First-principles data

| Formula | Symmetry | Theory | Crystal density [g/cm^3] | Average distance from each atom to its closest neighbor [Å] | Lattice parameter a [Å] | c [Å] | ⟨d_NN⟩ (S site, 6-fold coordination) [Å] |
|---|---|---|---|---|---|---|---|
| Li2SiSO6 | No. 146 | HSE06 | 3.386 | 1.726 | 4.543 | 13.99 | 1.661 |